First-principles data

r2SCAN meta-GGA predicts that interstitial C at the Σ27 35.4° asymmetric GB (1 -4 1)/(-11 -4 5) in fcc Ir (site ranked 18 of 148 by stability with a machine-learned interatomic potential (1 = most stable), 1.06 solute atoms/nm²) has a shortest C–Ir interatomic distance of 1.93 Å, a Bader charge q_B of the C impurity of -0.51 e and a Voronoi volume of the C solute of 11.1 Å3.
DD-PBE0 on HSE06 geometries predicts that F on O's site next to O on N's site in Si2N2O (Cmc21) (charge +1, spin 1/2, about C1 symmetry) (remark: this charge is never the stable one) has a sum of F atomic spin populations of 0.12 electrons, a sum of N atomic spin populations of 0.13 electrons, a sum of O atomic spin populations of 0.15 electrons and a sum of Si atomic spin populations of 0.60 electrons.
rev-vdW-DF2 gives cyclo[CH2CH2CH2CH2CH] on D0₂₃ ZrAl3(110) with Al termination a Bader charge on the adsorbate (net) of -0.75 e, a work function change upon adsorption at one adsorbate per 1.47 nm² of -0.05 eV and a top harmonic vibrational frequency of the adsorbed species of 2994 cm^-1.
r²SCAN+rVV10//rev-vdW-DF2 gives the reaction Ni(iPr-dad)2* → Ni(CH3CH(CH3)NCHCHNC(CH3)CH3)(iPr-dad)* + H* on Ni/Si-terminated NiSi(010) (axes b < a < c) (iPr-dad: 1,4-diisopropyl-1,4-diazabutadiene) (remark: the same calculation in rev-vdW-DF2 missed its lab check) an activation barrier relative to the adsorbed reactant of 1.15 eV and an E_TS relative to the gas-phase reactant of -2.74 eV.
r2SCAN meta-GGA gives O diffusion along the coherent interface of Ir(111) with Ru(0001) (1:1 coincidence cell, rotation angle 0°, Ru strained by 0.5% and 0.5%) (remark: this method missed its lab check; an idealized interface) an energy of substitutional O above the most favourable O configuration there of 0.00 eV and an energy difference between interstitial O and the most stable state of O there of 0.23 eV.
r2SCAN meta-GGA gives BAs (F-43m) (one-dimensional strain normal to (110), laterally clamped) a d(B–As) of the most stretched bond at tensile strain ε = 0% of 2.072 Å, a d(B–As) of the most stretched bond at tensile strain ε = 1.2% of 2.086 Å, a d(B–As) of the most stretched bond at tensile strain ε = 3% of 2.108 Å, a d(B–As) of the most stretched bond at tensile strain ε = 6% of 2.146 Å, a d(B–As) of the most stretched bond at tensile strain ε = 9% of 2.187 Å and a d(B–As) of the most stretched bond at tensile strain ε = 12% of 2.227 Å.
transition-state theory with Eckart tunneling on ωB97M-V//ωB97X-D3(BJ) gives the protonolysis reaction Ga(CH3)I2(g) + HI(g) → GaI3(g) + CH4(g) (remark: this method missed its lab check on rates) a log10 of the bimolecular rate constant in cm³/(molecule·s) at 100 °C (high-pressure limit) of -22.2, a log10 of the bimolecular rate constant in cm³/(molecule·s) at 200 °C (high-pressure limit) of -20.5, a log10 of the bimolecular rate constant in cm³/(molecule·s) at 300 °C (high-pressure limit) of -19.4 and a log10 of the bimolecular rate constant in cm³/(molecule·s) at 400 °C (high-pressure limit) of -18.5.
r2SCAN meta-GGA predicts that a Ga atom (with a share of the trapped electrons; neighbours O at 1.89, 1.91 and 1.93 Å; nearest metal Zn at 2.43 Å; 4.11 Å from the defect) at interstitial H (charge -1; as a hydroxyl; nearest metals In at 2.6 Å, Zn at 2.8 Å, In at 2.8 Å, In at 2.9 Å and In at 3.0 Å) in a-InGaZnO (In:Ga:Zn = 3:1:1) (remark: a learned potential made the glass; it may ionize in a larger cell; metals trap two of the electrons, and in HSE06 such forms are almost never as stable as charge +1; includes a lasting rearrangement of the glass) has an increase in s-electron count within the atomic sphere relative to the same atom without the defect of 0.12.
DD-r²SCAN predicts that a beryllium–beryllium defect pair (Be(Al)–Be(Al)) in aluminum arsenide (AlAs) (lowest-energy structure taken separately for each charge) (remark: the pair may not be bound; not checked against measurements) has a relaxation volume for q = -2, E_F at the VBM of -19.7 Å3, a relaxation volume of the defect with charge -2, electron chemical potential at the CBM of -13.8 Å3, a dE_f/dε_∥ ((001) biaxial strain, tension positive, charge state -2, E_F = E_VBM) of 100 meV/% and a strain derivative of the defect formation energy under uniaxial tension along [110], charge state -2, Fermi level at the VBM of 49 meV/%.
optB86b-vdW gives a bilayer of GaSe-type GaInTe2 (Te-Ga-In-Te from the bottom) midway between AbbA BaaB and AbbA CbbC stacking (bottom-up stacking notation, uppercase anions) (remark: not checked against measurements) an electrostatic potential step Δφ across the slab (vacuum above minus below) of -184.6 mV.
HSE06 ΔSCF on r²SCAN+rVV10 geometries predicts that a C atom (in a molecule with no bond to the surface; bonded to H and 2 C; one of 5 alike) of intact adsorbed PhSH on amorphous Al2O3 with 7.2 OH groups/nm² (coverage 0.90 × 10¹⁴ cm⁻²) (remark: not checked against measurements; one small patch, and a learned potential made the glass; the surface is metastable, as it has a lower form) has a core-level C 1s binding-energy shift (relative to C bonded to H and 2 C in gaseous PhSH, a mean over 5 such atoms) of -0.19 eV.
PBEsol on HSE06 geometries predicts that a nitrogen–sulfur defect pair (N(O)–S(O)) in low quartz (SiO2) (charge 0, spin 1/2, about C1 symmetry, nucleus: Si with 3 O at 1.60 to 1.61 Å and 1 S at 2.09 Å, 4.33 Å from the atom with the most spin) has a net spin within the atom's Voronoi cell of 0.015 electrons.
r²SCAN ΔSCF on r²SCAN+rVV10 geometries predicts that a surface N atom (bonded to 2 H, and to C of the adsorbate; donating an H bond to O; 1.7 Å above the adsorbate-free surface's top heavy atom) beside reacted CoCp(CO)2 (turned into C7H7CoNO2 (with NH2 from the slab, on Hf)) on aminated monoclinic HfO2(001), with 3.8 bridging NH2 and 3.8 bridging OH per nm² (coverage 0.95 per nm²) (remark: its lab check passed, but had no case like this; the surface is metastable, as it has a lower form; other products may be lower; less sure, as electrons probably drifted into a level that the hole pulls down) has an E_B(N 1s) (adsorbate-free surface E_vac = 0, calibrated to one experimental line) of 404.38 eV.
rev-vdW-DF2//r²SCAN+rVV10 gives the etch step *OH + *OH → *O + H2O(g) (H2O forming from OH and a neighbouring OH; once the site has reacted with 2 HBr) on pristine bixbyite Y2O3(111) (1.94 nm² slab model) (remark: not checked against measurements; other bonds change too; the initial surface may have a lower form) a reaction energy (to the separated products, at the best site found) of 2.90 eV.
HSE06 on r²SCAN geometries predicts that an O atom (bonded to 3 Ga and 1 Zn; to 2 Ga and 1 Zn without the defect; 3.26 Å from the defect) at an O vacancy holding two H (charge +2; as one H on metal and a hydroxyl; the missing O was bonded to 2 Ga and 1 Zn; nearest metals Ga at 1.8 Å, Ga at 1.9 Å, Zn at 2.6 Å, Ga at 2.9 Å and Ga at 3.7 Å) in amorphous In-Ga-Zn oxide (In:Ga:Zn = 1:4:1) (remark: such values missed their lab check; a learned potential made the glass) has a ¹⁷O quadrupole coupling constant (C_Q) of 2.45 MHz.
G0W0@ωB97X-D3(BJ)//ωB97X-D3(BJ) predicts that gaseous Co(acac)(C4H6) (name: (acetylacetonato)(butadiene)cobalt) (remark: not checked against measurements; spin-contaminated) has an electron binding energy of occupied level 19, numbered downward from the highest with degenerate levels taken together of 13.0 eV, an electron binding energy of occupied level 20, numbered downward from the highest with degenerate levels taken together of 13.0 eV, an electron binding energy of occupied level 21, numbered downward from the highest with degenerate levels taken together of 13.1 eV, an electron binding energy of occupied level 22, numbered downward from the highest with degenerate levels taken together of 13.5 eV, an electron binding energy of occupied level 23, numbered downward from the highest with degenerate levels taken together of 13.5 eV and an electron binding energy of occupied level 24, numbered downward from the highest with degenerate levels taken together of 14.0 eV.
PBEsol ΔSCF on r²SCAN+rVV10 geometries predicts that an O atom (bonded to H and C; donating an H bond to O) of intact adsorbed hexafluoroacetylacetone (enol) on bare Pd(111) slab (coverage 0.95 × 10¹⁴ cm⁻²) (remark: its lab check passed, but had no case like this) has an O 1s binding energy (referenced to the Fermi level, calibrated to one measured line) of 532.15 eV.
binary-encounter-Bethe (BEB) theory on G0W0 levels//ωB97X-D3(BJ) gives gaseous ScCp2H (name: bis(cyclopentadienyl)hydridoscandium) (remark: not checked against measurements) an electron-impact total ionization cross section (TICS) at 70 eV of 28.5 Å², an electron-impact total ionization cross section (TICS) at 100 eV of 27.5 Å², an electron-impact total ionization cross section (TICS) at 200 eV of 21.5 Å², an electron-impact total ionization cross section (TICS) at 500 eV of 12.5 Å² and an electron-impact total ionization cross section (TICS) at 1000 eV of 7.57 Å².
PBEsol + Landauer transport gives P on Si sites of the (101) twin boundary in the C54 polymorph of TiSi2 (1.24 solute atoms per nm², with a the shortest axis and c the longest) (remark: the same calculation in r2SCAN missed its lab check on pure metals' clean boundaries; the solute hardly binds there; the solute's site lies off the boundary plane; may not be converged) a ΔRA relative to the clean boundary of 0.106 fΩ m², an ASR (area-specific resistance) of 1.08 fΩ m², an average reflection probability R of 40.9 % and a G/A (Landauer) of 0.3800 ×10¹⁵ S/m².
G0W0@ωB97X-D3(BJ)//ωB97X-D3(BJ) gives gaseous MnCp(CO)(PH3) (name: carbonyl(cyclopentadienyl)(phosphine)manganese) (remark: not checked against measurements; a ground state's spin is unsure) an electron binding energy of occupied level 1, numbered downward from the highest with degenerate levels taken together of 6.2 eV, an electron binding energy of occupied level 2, numbered downward from the highest with degenerate levels taken together of 6.5 eV, an electron binding energy of occupied level 3, numbered downward from the highest with degenerate levels taken together of 6.9 eV, an electron binding energy of occupied level 4, numbered downward from the highest with degenerate levels taken together of 7.5 eV, an electron binding energy of occupied level 5, numbered downward from the highest with degenerate levels taken together of 7.7 eV and an electron binding energy of occupied level 6, numbered downward from the highest with degenerate levels taken together of 7.9 eV.
r²SCAN+rVV10 gives the TiN/o-Hf0.5Zr0.5O2/TiN stack in short circuit ((001)-oriented Pca2_1 film, Ti-terminated (111) electrodes) (8 cation planes thick, ordered alloy, rock-salt TiN strained to fit the film, abrupt single-domain model, polarization counted from cubic fluorite, with Ti in place of all the outermost cations at its top interface) (remark: not checked against measurements; sensitive to spin; electrons in the film probably pin an interface's barrier; such voltages were far off in lab checks, mostly with the wrong sign) a built-in bias from the top-minus-bottom electron barrier difference at zero electric displacement of 0.35 V.
r²SCAN+rVV10//rev-vdW-DF2 predicts that the reaction O3* → O2* + O* on Ru(10-15) precovered with 2.2 tmm per nm² (1.35 nm² cell, tmm: trimethylenemethane) (remark: not checked against measurements; an adsorbed state may be short-lived; it may split as it lands; the layer rearranges into a lower form than its reference; the layer has a lower arrangement that the search missed; the search may have missed a lower arrangement of the layer) has a ΔE_rxn (species adsorbed separately) of -3.55 eV.
r2SCAN meta-GGA predicts that an O atom (bonded to 1 In, 1 Ga and 1 Zn; 3.37 Å from the defect) at interstitial H (charge -1; as a hydroxyl; nearest metals Ga at 2.3 Å, Ga at 2.3 Å, Zn at 2.8 Å, Zn at 3.0 Å and In at 3.0 Å) in a-InGaZnO (In:Ga:Zn = 1:2:1) (remark: such values missed their lab check; a learned potential made the glass; metals trap two of the electrons, and in HSE06 such forms are almost never as stable as charge +1; includes a lasting rearrangement of the glass) has a ¹⁷O quadrupole coupling constant (C_Q) of 5.58 MHz and an asymmetry parameter of the nuclear quadrupole interaction of 0.47.
HSE06 hybrid DFT predicts that a phosphorus-on-selenium substitution in Zn4SeS3 (P-43m) (atomically ordered alloy) (remark: the host's gap may be too narrow; not checked against measurements) has a (+/0) defect level above the top of the valence band of 0.43 eV, a donor ionization energy (+/0) of 2.61 eV, an acceptor ionization energy (0/-) of 0.69 eV and a (0/-) defect level below the bottom of the conduction band of 2.34 eV.
optB88-vdW//rev-vdW-DF2 gives the reaction Mo((CH3)3CN)2(N(CH3)2)2(g) + NH3(g) → MoN(s) + 2 CH3C(CH2)CH3(g) + 4 HCN(g) + 13/2 H2(g) (remark: this method missed its lab check, putting depositions too far uphill) a ZPE-uncorrected reaction energy (electronic energies only) of 8.43 eV, a Gibbs free energy of reaction at 200 °C and 1 bar partial pressure of each gas of -0.32 eV, a Gibbs free energy of reaction at 300 °C and 1 bar partial pressure of each gas of -1.77 eV and a Gibbs free energy of reaction at 400 °C and 1 bar partial pressure of each gas of -3.24 eV.
HSE06 hybrid DFT gives an interstitial cobalt atom in B-Ta2O5 (C2/c) (chemical potentials referenced to the elemental phases) (remark: a lower state may be missing; a hybrid suits this metal reservoir poorly; not checked against measurements) a formation energy ΔE_f with the Fermi level at the center of the bandgap of -1.90 eV, a stable charge state q at midgap E_F of 2 e, a defect formation energy at the valence band maximum (q = +4) of -8.79 eV, a defect formation energy at the valence band maximum (q = +3) of -8.24 eV, a defect formation energy at the valence band maximum (q = +2) of -6.65 eV and a defect formation energy at the valence band maximum (q = +1) of -2.88 eV.
LAK on r²SCAN geometries gives an O vacancy holding one H (charge 0; as H on metal; the missing O was bonded to 2 In and 1 Zn; nearest metals In at 1.6 Å, Zn at 2.4 Å, In at 2.4 Å, Ga at 3.0 Å and In at 3.7 Å) in amorphous InGaZnO4 with a low mass density of 4.75 g cm⁻³ (remark: not checked against measurements; a learned potential made the glass; it may ionize in a larger cell; this form is never the stable one in HSE06) a standard deviation of the full EPR spectrum due to In, Ga and H hyperfine splittings of 295.2 mT, an rms width of the whole ESR spectrum from In, Ga and H hyperfine coupling with the dominant nucleus omitted of 69.3 mT and a PR_spin (fraction of cell, ≈170 atoms) of 0.053.
r²SCAN+rVV10 predicts that Ge impurity at the coincidence-matched Cu(111)/bilayer-graphene heterointerface (one solute atom per 0.66 nm², matched at 12:13 surface cells, rotated by 16.1°, graphene strained by -1.5% and -1.5%) (remark: not checked against measurements; an idealized interface, with no sites tried inside the graphene) has a segregation energy at the most stable site, relative to a substitutional site in bulk Cu (negative = favorable segregation) of -0.74 eV.
HSE06 hybrid DFT predicts that a silver–sodium defect pair (Ag(Zn)–Na(Zn)) in zinc oxide (ZnO) (charge state -1, total spin 1/2, point group approx. Cs) (remark: sensitive to the k-mesh) has a sum of Ag atomic spin populations of 0.43 electrons, a sum of Na atomic spin populations of 0.00 electrons, a sum of O atomic spin populations of 0.56 electrons and a sum of Zn atomic spin populations of 0.01 electrons.
r2SCAN meta-GGA predicts that B on Be's site in wurtzite BeO (P63mc) (charge -3, C1 symmetry, local vibrational mode: the only one, mainly a stretch of O-B) (remark: its lab check passed, but had no case like this) has a mode frequency (harmonic) of 1342 cm^-1, a harmonic vibrational frequency with the defect's ¹¹B replaced by ¹⁰B of 1380 cm^-1 and an ω_harm (¹⁶O→¹⁸O, one O at 1.37 Å from defect B) of 1317 cm^-1.
LAK on r²SCAN geometries predicts that an O atom (bonded to 2 In and 2 Ga; 3.05 Å from the defect) at interstitial H (charge -1; as a hydroxyl; nearest metals Ga at 2.4 Å, Ga at 2.5 Å, In at 2.6 Å, Ga at 2.8 Å and In at 3.2 Å) in a-InGaZnO (In:Ga:Zn = 2:3:1) (remark: such values missed their lab check; a learned potential made the glass; the structure isn't a minimum in HSE06; metals trap two of the electrons, and in HSE06 such forms are almost never as stable as charge +1) has a ¹⁷O quadrupole coupling constant (C_Q) of 2.21 MHz.
HSE06 on r²SCAN geometries predicts that a Ga atom (with a share of the trapped electrons; neighbours O at 1.90, 1.91 and 1.92 Å; nearest metal Ga at 2.55 Å; 1.57 Å from the defect) at an O vacancy (charge 0; the missing O was bonded to 2 In and 2 Ga; nearest metals Ga at 1.6 Å, Ga at 1.7 Å, In at 2.6 Å, In at 2.8 Å and Ga at 3.4 Å) in amorphous In-Ga-O with In:Ga = 2:1 (remark: such values missed their lab check; a learned potential made the glass; includes a lasting rearrangement of the glass; the sign means little, as η is near 1) has a C_Q(⁷¹Ga) of 13.6 MHz and an asymmetry parameter of the nuclear quadrupole interaction of 1.